Computed values

r²SCAN+U gives PbNiAtO6 [P312] a nearest neighbours (Ni–O) of 2.05 Å, a nearest neighbours (At–O) of 2.08 Å and a nearest neighbours (Pb–O) of 2.22 Å.
r²SCAN+rVV10 predicts that Tl₃OF [P2₁/m, No. 11] has a nearest neighbours (Tl–O) of 2.24 Å and a nearest neighbours (Tl–F) of 2.44 Å.
r²SCAN+rVV10 gives RbBiCl₁₄ [P1, No. 1] a nearest neighbours (Cl–Cl) of 2.02 Å, a nearest neighbours (Bi–Cl) of 2.51 Å and a nearest neighbours (Rb–Cl) of 3.31 Å.
r2SCAN predicts that BaPt5Si2 [Immm] has a nearest neighbours (Pt–Si) of 2.39 Å and a nearest neighbours (Ba–Si) of 3.33 Å.
r2SCAN predicts that K₂LaAcO₄ [P2/m, No. 10] has a nearest neighbours (La–O) of 2.47 Å, a nearest neighbours (Ac–O) of 2.53 Å and a nearest neighbours (K–O) of 2.87 Å.
r²SCAN+rVV10 gives AuSn₄As₂ [P1̄, No. 2] a nearest neighbours (Sn–As) of 2.74 Å and a nearest neighbours (Au–Sn) of 2.79 Å.
r²SCAN+U predicts that Li₃Ni(CO₃)(PO₄) [P2₁/m, No. 11] has a nearest neighbours (C–O) of 1.28 Å, a nearest neighbours (P–O) of 1.53 Å, a nearest neighbours (Li–O) of 1.89 Å and a nearest neighbours (Ni–O) of 2.00 Å.
r2SCAN gives MgHf3Fe8 [R3m] a nearest neighbours (Fe–Fe) of 2.46 Å, a nearest neighbours (Hf–Fe) of 2.87 Å and a nearest neighbours (Mg–Fe) of 2.89 Å.
r2SCAN predicts that KLiP₂O₆ [P2₁/c, No. 14] has a nearest neighbours (P–O) of 1.48 Å, a nearest neighbours (Li–O) of 1.89 Å and a nearest neighbours (K–O) of 2.67 Å.
r2SCAN gives ZnTiWO₆ [P3̄1c, No. 163] a nearest neighbours (W–O) of 1.92 Å, a nearest neighbours (Ti–O) of 1.95 Å and a nearest neighbours (Zn–O) of 2.14 Å.
r2SCAN predicts that Zr₃ZnC₂ [P6₃/mmc, No. 194] has a nearest neighbours (Zr–C) of 2.26 Å and a nearest neighbours (Zr–Zn) of 3.01 Å.
r²SCAN+rVV10 gives S₄Br₂O₁₅ [P1, No. 1] a nearest neighbours (S–O) of 1.41 Å and a nearest neighbours (Br–O) of 1.78 Å.
r2SCAN predicts that VPd₂Cu [I4/mmm, No. 139] has a nearest neighbours (Pd–Cu) of 2.68 Å and a nearest neighbours (V–Pd) of 2.68 Å.
r²SCAN+U predicts that CaMn₂(P₂O₇)₂ [P1, No. 1] has a nearest neighbours (P–O) of 1.49 Å, a nearest neighbours (Mn–O) of 1.86 Å and a nearest neighbours (Ca–O) of 2.26 Å.
r²SCAN+rVV10 predicts that KBa4Sb3O [I4/mcm] has a nearest neighbours (Ba–O) of 2.54 Å, a nearest neighbours (Sb–Sb) of 2.89 Å, a nearest neighbours (Ba–Sb) of 3.55 Å and a nearest neighbours (K–Sb) of 3.55 Å.
r2SCAN gives Zr₄Co₃Rh [Pm, No. 6] a nearest neighbours (Zr–Co) of 2.53 Å and a nearest neighbours (Zr–Rh) of 2.62 Å.